Calculated properties

Bis(ethylcyclopentadienyl)ruthenium adsorbed on a full inhibitor layer of acetic acid (bound by AcOH + OH* → C2H3O2* + H2O; 3.4 per nm²), less one molecule per cell, on amorphous SiO2 with 4.1 OH per nm² (1.45 nm² cell) was studied in r²SCAN+rVV10 (remark: not checked against measurements; one patch of a glass that a learned potential made; the slab has a lower form), where its non-dissociative adsorption energy (negative if bound) equals -0.76 eV. Within r²SCAN-D4//PBE0-D3(BJ), the gas-phase reaction CH2C(NH2)NH2 → CH2CNH + NH3 (remark: not checked against measurements) is found to have a reaction enthalpy at 298 K of 95.7 kJ/mol. Within HSE06-D3(BJ)//r²SCAN+rVV10, the ligand transfer F* + AlCl(CH3)2 → Cl* + AlF(CH3)2, which hands Cl to a top Hf atom (originally bonded to 5 F and 3 O; already with 1 Cl in place of as many F) on F-covered monoclinic HfO2(-111), 18.3 F atoms/nm² (1.31 nm² slab cell) (remark: r2SCAN+rVV10 missed its lab check on barriers; a lower path may exist; the ligand ends on another atom; the starting surface has a lower form; the surface is metastable, as it has a lower form) is found to have an overall energy barrier, desorption included (largest energy rise from any state to any later state) of 1.52 eV. Within HSE06, W on In's site next to interstitial H in InGaZnO4 [P2/m] (with its cations ordered, on the In site with 6 O neighbours at a mean 2.19 Å, net spin 1 μB at charge +3 and 2 μB at charge +2) (remark: the pair isn't bound at some charges) is found to have a ΔQ in the one-dimensional configuration coordinate diagram (+3/+2) of 1.92 amu^½ Å and a largest shift in atomic position between the relaxed +3 and +2 charge states of 0.09 Å. Within r²SCAN molecular dynamics, a recoil event initiated on the silicon sublattice of Si [Fd-3m] ([0.72 1 0.27] recoil in a 144-atom cell at 0 K, 4-fold Si coordination, launched 24° from the vector to a bonded neighbour, initial line of flight passing 1.0 Å from the Si atom 2.1 Å ahead) (remark: not checked against measurements; may be too low, as the damage wasn't relaxed) is found to have an Ed (any lasting lattice damage) of 19.7 eV and an Ed (Frenkel defect, not necessarily of the primary knock-on atom) of 19.7 eV. Within ωB97M-V/SMD//B3LYP-D4 with no outer waters, the reaction [SbF(OH)5]⁻ + HF ⇌ [SbF2(OH)4]⁻ + H2O in aqueous solution (remark: not checked against measurements, and ωB97M-V/SMD's mean absolute error on binding constants is 8.1 log units) is found to have a log K at 25 °C of 7.6 and a standard reaction Gibbs energy at 25 °C of -43.6 kJ/mol. a single SnTe sheet adopting the SnS crystal structure (εxx = εyy = +2%, non-polar configuration with a and b of the polar phase) was studied in LDA (remark: not checked against measurements), where its total energy with respect to the polar structure equals 2.71 meV per 4-atom cell. Within transition-state theory on r²SCAN+rVV10, the reaction HfCp(NMe2)3 → C11H22HfN3* + H* (by C-H scission; HfCp(NMe2)3 = (cyclopentadienyl)tris(dimethylamido)hafnium) at a full inhibitor layer of butylamine (bound by BuNH2 → C4H10N* + ½ H2; 2.5 per nm²) on clean ruthenium (0001) surface (surface cell area 1.57 nm², p = 10 Pa) (remark: not checked against measurements; assumes that the H is carried off; the inhibitors move aside, over an unknown barrier; with estimated vibrations) is found to have a log10 of the site-normalized net reaction rate in s⁻¹ at 150 °C, with competing channels neglected of -9.8, a log10 of the site-normalized net reaction rate in s⁻¹ at 250 °C, with competing channels neglected of -9.3 and a log10 of the site-normalized net reaction rate in s⁻¹ at 350 °C, with competing channels neglected of -8.9. Within ωB97X-D3(BJ), gaseous WF5(NHtBu) (name: (tert-butylamido)pentafluorotungsten) is found to have a ZPE of 4.123 eV. the reaction Ti(N(CH3)2)2* → Ti(N(CH3)2)* + N(CH3)2* on Si/Ti-terminated C54-TiSi2(131) (axes a < b < c) was studied in harmonic transition-state theory on rev-vdW-DF2 (remark: this method missed its lab check on barriers), where its log10 k_fwd (s⁻¹) at 200 °C equals -5.3, its log10 k_fwd (s⁻¹) at 300 °C equals -2.1, its log10 k_fwd (s⁻¹) at 400 °C equals 0.1 and its log₁₀(k_−1/s⁻¹), reverse step, per site with θ = 1 for each reacting adsorbate, T = 300 °C equals 6.4. PtTe2 [P-3m1] (r2SCAN structure) was studied in PBEsol + Boltzmann transport with a constant relaxation time (remark: the same calculation in r2SCAN missed its lab check on Hall coefficients for a constant mean free path; without dispersion, so weakly bound layers or chains may lie too far apart), where its initial slope dρ_H/dB of the ordinary Hall resistivity for B ∥ a at 295 K (negative if electron-like) equals -6.60 ×10⁻¹⁰ m³/C, its weak-field ordinary Hall constant at 295 K for a c-axis field (positive if hole-like) equals -6.88 ×10⁻¹⁰ m³/C and its ordinary RH at 295 K (low-field limit, directional average, negative if electron-like) equals -6.70 ×10⁻¹⁰ m³/C. The As interstitial (As_i) in Al7InN8 [Cm] (ordered alloy phase, element-referenced arsenic chemical potential: -0.78 eV) was studied in r²SCAN with HSE06 band edges (remark: a lower state may be missing; the guest may have taken a host atom's site; an unsure finite-size correction; not checked against measurements), where its defect formation energy at the valence band maximum (q = +5) equals 0.23 eV.